BaMgCuSn2 (I-4m2) by DFT-r2SCAN → minimum copper–tin bond distance d_min 2.80 Å, minimum magnesium–tin bond distance d_min 2.80 Å, minimum barium–tin bond distance d_min 3.65 Å
Bi1 Si2 Zr5 (I4/mcm, #140) by DFT-r2SCAN → minimum Si–Si interatomic distance 2.58 Å, minimum zirconium–silicon bond distance d_min 2.75 Å, minimum zirconium–bismuth bond distance d_min 3.03 Å
Pd12Pt3Cu (P4/mmm) by DFT-r2SCAN → minimum palladium–copper bond distance d_min 2.71 Å, minimum Pd–Pd interatomic distance 2.71 Å, minimum palladium–platinum bond distance d_min 2.76 Å
Sc2TiAl3 (Imma) by DFT-r2SCAN → minimum titanium–aluminum bond distance d_min 2.78 Å, minimum scandium–aluminum bond distance d_min 2.87 Å
Hf2 Mg3 Ni2 (Cmmm, #65) by DFT-r2SCAN → minimum Ni–Ni interatomic distance 2.52 Å, minimum magnesium–nickel bond distance d_min 2.60 Å, minimum hafnium–nickel bond distance d_min 2.63 Å, minimum Mg–Mg interatomic distance 3.08 Å
Fe1 In8 Y2 (P4/mmm, #123) by DFT-r2SCAN → minimum iron–indium bond distance d_min 2.73 Å, minimum In–In interatomic distance 2.95 Å, minimum yttrium–indium bond distance d_min 3.25 Å
Tl2MoO2F4 (Ama2) by DFT-r2SCAN → minimum molybdenum–oxygen bond distance d_min 1.72 Å, minimum molybdenum–fluorine bond distance d_min 1.89 Å, minimum thallium–fluorine bond distance d_min 2.71 Å
As1 C3 Zr4 (P63/mmc, #194) by DFT-r2SCAN → minimum zirconium–carbon bond distance d_min 2.29 Å, minimum zirconium–arsenic bond distance d_min 2.76 Å
Bi1 F6 K1 Mg1 (P-31c, #163) by DFT-r2SCAN → minimum magnesium–fluorine bond distance d_min 2.00 Å, minimum bismuth–fluorine bond distance d_min 2.27 Å, minimum potassium–fluorine bond distance d_min 2.67 Å
rhombohedral Th2Fe7 (R-3m, #166) by DFT-r2SCAN → minimum Fe–Fe interatomic distance 2.51 Å, minimum thorium–iron bond distance d_min 2.98 Å
C6 V23 (Fm-3m, #225) by DFT-r2SCAN → minimum vanadium–carbon bond distance d_min 2.16 Å, minimum V–V interatomic distance 2.42 Å
Cl6 Cu1 K2 Sb1 (P1, #1) by r2SCAN+rVV10 → minimum copper–chlorine bond distance d_min 2.25 Å, minimum antimony–chlorine bond distance d_min 2.51 Å, minimum potassium–chlorine bond distance d_min 3.00 Å
Mg2HfPd2 (Cmmm) by DFT-r2SCAN → minimum hafnium–palladium bond distance d_min 2.79 Å, minimum magnesium–palladium bond distance d_min 2.83 Å
Mn9 O16 Zn3 (P-4m2, #115) by r2SCAN+U → minimum manganese–oxygen bond distance d_min 1.92 Å, minimum zinc–oxygen bond distance d_min 1.97 Å
K3Na2LiPoO6 (Cc) by DFT-r2SCAN → minimum lithium–oxygen bond distance d_min 1.92 Å, minimum polonium–oxygen bond distance d_min 2.05 Å, minimum sodium–oxygen bond distance d_min 2.27 Å, minimum potassium–oxygen bond distance d_min 2.55 Å
Ni5Cr(PO4)6 (R3) by r2SCAN+U → minimum phosphorus–oxygen bond distance d_min 1.50 Å, minimum chromium–oxygen bond distance d_min 1.83 Å, minimum nickel–oxygen bond distance d_min 1.94 Å
In4 Pd1 Zr3 (P4/mmm, #123) by DFT-r2SCAN → minimum palladium–indium bond distance d_min 2.82 Å, minimum zirconium–indium bond distance d_min 3.10 Å
Cl4 F2 Rb2 Ti1 (C2/m, #12) by r2SCAN+rVV10 → minimum titanium–fluorine bond distance d_min 1.84 Å, minimum titanium–chlorine bond distance d_min 2.36 Å, minimum rubidium–fluorine bond distance d_min 2.97 Å
Ni4 Si4 Sr1 (P42/nmc, #137) by DFT-r2SCAN → minimum nickel–silicon bond distance d_min 2.30 Å, minimum strontium–silicon bond distance d_min 3.07 Å
V2IrPt8 (C2/m) by DFT-r2SCAN → minimum vanadium–platinum bond distance d_min 2.65 Å, minimum Pt–Pt interatomic distance 2.68 Å, minimum iridium–platinum bond distance d_min 2.74 Å
Cd1 F2 O2 Pb2 (C2/m, #12) by r2SCAN+rVV10 → minimum cadmium–oxygen bond distance d_min 2.15 Å, minimum lead–oxygen bond distance d_min 2.29 Å, minimum cadmium–fluorine bond distance d_min 2.36 Å
Cr2 Ga1 O8 Tl1 (P-3m1, #164) by DFT-r2SCAN → minimum chromium–oxygen bond distance d_min 1.60 Å, minimum gallium–oxygen bond distance d_min 1.95 Å, minimum thallium–oxygen bond distance d_min 2.96 Å
Ag1 As1 O6 Sb1 (C2/c, #15) by DFT-r2SCAN → minimum arsenic–oxygen bond distance d_min 1.81 Å, minimum antimony–oxygen bond distance d_min 1.96 Å, minimum silver–oxygen bond distance d_min 2.17 Å
O3 Ta1 Tl1 (P-31c, #163) by r2SCAN+rVV10 → minimum tantalum–oxygen bond distance d_min 1.99 Å, minimum thallium–oxygen bond distance d_min 2.57 Å
Ca1 Co1 La2 Y1 (P4/mmm, #123) by DFT-r2SCAN → minimum lanthanum–cobalt bond distance d_min 2.69 Å, minimum yttrium–cobalt bond distance d_min 2.85 Å, minimum calcium–yttrium bond distance d_min 3.81 Å
Cl6 Mn1 V1 (P1, #1) by r2SCAN+U+rVV10 → minimum vanadium–chlorine bond distance d_min 2.29 Å, minimum manganese–chlorine bond distance d_min 2.33 Å
quadruple perovskite BiCu3Mn4O12 by r2SCAN+U → minimum manganese–oxygen bond distance d_min 1.93 Å, minimum copper–oxygen bond distance d_min 1.96 Å, minimum bismuth–oxygen bond distance d_min 2.57 Å
Ca1 H1 Mn3 Na1 O15 Si5 (P-1, #2) by r2SCAN+U → minimum hydrogen–oxygen bond distance d_min 1.04 Å, minimum silicon–oxygen bond distance d_min 1.59 Å, minimum manganese–oxygen bond distance d_min 2.08 Å, minimum sodium–oxygen bond distance d_min 2.22 Å, minimum calcium–oxygen bond distance d_min 2.31 Å
Ni12 Pt2 Si7 (P-6, #174) by DFT-r2SCAN → minimum nickel–silicon bond distance d_min 2.24 Å, minimum platinum–silicon bond distance d_min 2.64 Å
RhPd3Ge4 (Pm) by DFT-r2SCAN → minimum rhodium–germanium bond distance d_min 2.44 Å, minimum palladium–germanium bond distance d_min 2.47 Å
Cs4RbNaSb2 (P-6m2) by r2SCAN+rVV10 → minimum sodium–antimony bond distance d_min 3.53 Å, minimum rubidium–antimony bond distance d_min 3.53 Å, minimum Cs–Cs interatomic distance 3.92 Å
Co1 Sc4 Te1 (P21/m, #11) by DFT-r2SCAN → minimum scandium–cobalt bond distance d_min 2.46 Å, minimum scandium–tellurium bond distance d_min 2.94 Å